Calculated properties

compound & system & theory & remark & reaction energy including product desorption [eV] & surface reaction energy excluding product desorption [eV] & E$_{des}$ (product) [eV] \\
\hline
otherwise H-terminated Ge(001)-(2×1) & reaction SiH2Cl* + H* → SiH2* + HCl(g) (elimination from an adsorbed fragment; the group's Cl leaves with the other site's H) at neighbouring atoms of two dimers in one row (Ge-SiH2Cl and Ge-H), 2.56 nm² cell & HSE06-D3(BJ)//r²SCAN+rVV10 with a ωB97M-V cluster correction & not checked against measurements; the path's product lies well above the lowest & 3.05 & 2.73 & 0.32 \\